DFT results

* organosilicate glass (SiCOH) with 25% of its bridges as Si-CH2-Si (Si32C16O48H32 model), one CH4 molecule, at the bottleneck of one cell, ring of 10 Si, 3 C and 7 O atoms, centered 1.65 Å from the nearest atom of the unperturbed glass, shortest contact H–H 1.86 Å: r2SCAN on r2SCAN+rVV10 geometries (remark: not checked against measurements; the glass is a bond-switching model) activation energy of permeability (peak of the lowest-barrier path across the glass, gas-phase reference) 1.57 eV, Ea for diffusion (highest transition state on the easiest route through the glass vs. the most stable site) 1.68 eV
* OSG network (SiCOH) of composition Si27C18O45H54 with 1.5 silicon atoms per CH3 group, one He atom, at one supercell's bottleneck, with a closest He–H contact of 2.45 Å and its centre 2.26 Å from the nearest atom of the empty host: PBE0-D3(BJ) on r2SCAN+rVV10 geometries (remark: not checked against measurements; the glass is a bond-switching model; what the saddle joins is unconfirmed; the barrier is only a lower bound for its path) activation energy of permeability (peak of the lowest-barrier path across the glass, gas-phase reference) 0.01 eV, Ea for diffusion (highest transition state on the easiest route through the glass vs. the most stable site) 0.05 eV
* OSG (SiCOH) with one methyl group per three Si atoms (modeled as Si30C10O55H30), one NH3 molecule, at one supercell's bottleneck, with a closest N–H contact of 2.20 Å and its centre 1.92 Å from the nearest atom of the empty host: rev-vdW-DF2 on r2SCAN+rVV10 geometries (remark: not checked against measurements; the glass is a bond-switching model) activation energy of permeability (peak of the lowest-barrier path across the glass, gas-phase reference) -0.01 eV, Ea for diffusion (highest transition state on the easiest route through the glass vs. the most stable site) 0.32 eV
* densified glassy SiO2, one Xe atom, passing through a ring of 9 Si and 9 O at one periodic cell's bottleneck, centred 1.83 Å from the nearest atom of the undisturbed structure, closest contact 2.68 Å between Xe of the gas and O of the glass: r2SCAN+rVV10 (remark: not checked against measurements; the glass is a bond-switching model) activation energy of permeability (peak of the lowest-barrier path across the glass, gas-phase reference) 5.51 eV, Ea for diffusion (highest transition state on the easiest route through the glass vs. the most stable site) 4.36 eV, ZPE correction to the activation energy of permeation 0.02 eV
* phosphosilicate glass with one P to eight Si (modelled as Si32P4O74), one NH3 molecule, at one cell's bottleneck, in a ring of 11 Si, 1 P and 12 O atoms, centred 1.79 Å from the nearest atom of the undisturbed glass, closest contact N to Si 1.94 Å: rev-vdW-DF2 on r2SCAN+rVV10 geometries (remark: not checked against measurements; the glass is a bond-switching model) activation energy of permeability (peak of the lowest-barrier path across the glass, gas-phase reference) 0.11 eV, Ea for diffusion (highest transition state on the easiest route through the glass vs. the most stable site) 0.74 eV
* amorphous SiC:H with a hydrogen content of 42 at.% (simulation cell Si40C44H60), one NH3 molecule, diffusion bottleneck in a single cell, Si9C9 ring, centred 1.63 Å from the closest atom of the pristine glass, closest contact H···H at 1.81 Å: r2SCAN on r2SCAN+rVV10 geometries (remark: not checked against measurements; the glass is a bond-switching model) activation energy of permeability (peak of the lowest-barrier path across the glass, gas-phase reference) 1.49 eV, Ea for diffusion (highest transition state on the easiest route through the glass vs. the most stable site) 1.76 eV
* borophosphosilicate glass with a 3:2:14 molar ratio of boron to phosphorus to silicon (model composition Si28B6P4O75), one HCl molecule, at one supercell's bottleneck, with a closest H–O contact of 1.97 Å and its centre 1.49 Å from the nearest atom of the empty host: r2SCAN+rVV10 (remark: not checked against measurements; the glass is a bond-switching model; for the intact gas, which may also react with the glass; the gas reacts beyond the saddle) activation energy of permeability (peak of the lowest-barrier path across the glass, gas-phase reference) 1.76 eV, Ea for diffusion (highest transition state on the easiest route through the glass vs. the most stable site) 2.34 eV, ZPE correction to the activation energy of permeation 0.06 eV
* hydrogenated amorphous carbon (a-C:H, 36 at.% H, C96H54 cell), one NO molecule, at the bottleneck of one cell, 26-membered C ring, centered 1.38 Å from the nearest atom of the unperturbed glass, shortest contact N–H 1.56 Å: rev-vdW-DF2 on r2SCAN+rVV10 geometries (remark: not checked against measurements; the glass is a bond-switching model; the search can miss sites where the gas takes an electron or reacts; the barrier is only a lower bound for its path) activation energy of permeability (peak of the lowest-barrier path across the glass, gas-phase reference) 1.56 eV, Ea for diffusion (highest transition state on the easiest route through the glass vs. the most stable site) 1.93 eV
* non-crystalline SiCN hydrogenated to 39 at.% H (cell formula Si36N22C28H54), one Xe atom, bottleneck in one cell, ring of 13 Si + 10 C + 3 N, center 1.63 Å from the closest atom of the pristine glass, closest contact d(Xe–H) = 2.60 Å: r2SCAN on r2SCAN+rVV10 geometries (remark: not checked against measurements; the glass is a bond-switching model) activation energy of permeability (peak of the lowest-barrier path across the glass, gas-phase reference) 1.80 eV, Ea for diffusion (highest transition state on the easiest route through the glass vs. the most stable site) 1.69 eV
* Si2N2O (amorphous), one Ar atom, bottleneck of one cell, ring = 5 Si + 4 N + 1 O, d(bottleneck center–nearest atom) = 1.82 Å in the unperturbed host, guest–host d_min = 2.37 Å for Ar···O: r2SCAN on r2SCAN+rVV10 geometries (remark: not checked against measurements; a learned potential made the glass) activation energy of permeability (peak of the lowest-barrier path across the glass, gas-phase reference) 5.84 eV, Ea for diffusion (highest transition state on the easiest route through the glass vs. the most stable site) 5.44 eV
* hydrogenated amorphous silicon nitride (SiN:H) with 20% H (modelled as Si44N62H26), one Ar atom, at one cell's bottleneck, in a ring of 7 Si and 7 N atoms, centred 1.12 Å from the nearest atom of the undisturbed glass, closest contact Ar to H 2.01 Å: rev-vdW-DF2 on r2SCAN+rVV10 geometries (remark: not checked against measurements; the glass is a bond-switching model) activation energy of permeability (peak of the lowest-barrier path across the glass, gas-phase reference) 5.17 eV, Ea for diffusion (highest transition state on the easiest route through the glass vs. the most stable site) 4.63 eV
* Ta2O5 (amorphous), one Ar atom, passing through a ring of 5 Ta and 5 O at one periodic cell's bottleneck, centred 1.99 Å from the nearest atom of the undisturbed structure, closest contact 2.47 Å between Ar of the gas and O of the glass: PBE0-D3(BJ) on r2SCAN+rVV10 geometries (remark: not checked against measurements; a learned potential made the glass; bonds of the glass change) activation energy of permeability (peak of the lowest-barrier path across the glass, gas-phase reference) 3.33 eV, Ea for diffusion (highest transition state on the easiest route through the glass vs. the most stable site) 3.02 eV
* hydrogenated amorphous silicon, with 10% H (modelled as H12Si108), one CO molecule, at one cell's bottleneck, in a ring of 11 Si atoms, centred 1.27 Å from the nearest atom of the undisturbed glass, closest contact C to H 2.22 Å: r2SCAN+rVV10 (remark: not checked against measurements; a learned potential made the glass; for the intact gas, which may also react with the glass; the gas is partly an ion, which semilocal DFT favours) activation energy of permeability (peak of the lowest-barrier path across the glass, gas-phase reference) 2.20 eV, Ea for diffusion (highest transition state on the easiest route through the glass vs. the most stable site) 1.98 eV, ZPE correction to the activation energy of permeation 0.04 eV
* hydrogen-free silicon oxycarbide glass with 9 atomic percent carbon (simulated as Si42C10O64), one He atom, bottleneck of one cell, ring = 6 Si + 1 C + 5 O, d(bottleneck center–nearest atom) = 1.78 Å in the unperturbed host, guest–host d_min = 2.16 Å for He···O: rev-vdW-DF2 on r2SCAN+rVV10 geometries (remark: not checked against measurements; the glass is a bond-switching model) activation energy of permeability (peak of the lowest-barrier path across the glass, gas-phase reference) 0.74 eV, Ea for diffusion (highest transition state on the easiest route through the glass vs. the most stable site) 0.79 eV
* amorphous InGaZnO4, one H2O molecule, at one cell's bottleneck, centred 1.65 Å from the nearest atom of the undisturbed glass, closest contact H to O 1.35 Å: PBE0-D3(BJ) on r2SCAN+rVV10 geometries (remark: not checked against measurements; a learned potential made the glass; bonds of the glass change; for the intact gas, which may also react with the glass; the gas reacts beyond the saddle) activation energy of permeability (peak of the lowest-barrier path across the glass, gas-phase reference) 2.73 eV, Ea for diffusion (highest transition state on the easiest route through the glass vs. the most stable site) 2.99 eV
* fluorosilicate glass (SiOF) with 7 atomic percent fluorine (model composition Si36F8O68), one NH3 molecule, passing through a ring of 8 Si and 8 O at one periodic cell's bottleneck, centred 2.28 Å from the nearest atom of the undisturbed structure, closest contact 2.07 Å between H of the gas and O of the glass: PBE0-D3(BJ) on r2SCAN+rVV10 geometries (remark: not checked against measurements; the glass is a bond-switching model) activation energy of permeability (peak of the lowest-barrier path across the glass, gas-phase reference) 0.15 eV, Ea for diffusion (highest transition state on the easiest route through the glass vs. the most stable site) 0.75 eV
* amorphous SiOCN (hydrogen content 11 at.%, cell composition Si40O40N18C10H14), one Ar atom, bottleneck in one cell, ring of 9 Si + 6 N + 3 O, center 1.59 Å from the closest atom of the pristine glass, closest contact d(Ar–H) = 2.31 Å: r2SCAN+rVV10 (remark: not checked against measurements; the glass is a bond-switching model) activation energy of permeability (peak of the lowest-barrier path across the glass, gas-phase reference) 1.04 eV, Ea for diffusion (highest transition state on the easiest route through the glass vs. the most stable site) 1.33 eV, ZPE correction to the activation energy of permeation 0.02 eV
* a-SiO2 (1 OH per 6 Si, Si36O75H6 supercell), one Ar atom, at one supercell's bottleneck, with a closest Ar–H contact of 2.52 Å and its centre 0.73 Å from the nearest atom of the empty host: rev-vdW-DF2 on r2SCAN+rVV10 geometries (remark: not checked against measurements; the glass is a bond-switching model) activation energy of permeability (peak of the lowest-barrier path across the glass, gas-phase reference) 0.93 eV, Ea for diffusion (highest transition state on the easiest route through the glass vs. the most stable site) 1.10 eV
* organosilicate glass (SiCOH) with one methyl group to each Si (modelled as Si22C22O33H66), one HF molecule, at one cell's bottleneck, centred 0.51 Å from the nearest atom of the undisturbed glass, closest contact H to O 1.57 Å: r2SCAN+rVV10 (remark: not checked against measurements; the glass is a bond-switching model; a lower path may be missing) activation energy of permeability (peak of the lowest-barrier path across the glass, gas-phase reference) -0.16 eV, Ea for diffusion (highest transition state on the easiest route through the glass vs. the most stable site) 0.42 eV, ZPE correction to the activation energy of permeation 0.08 eV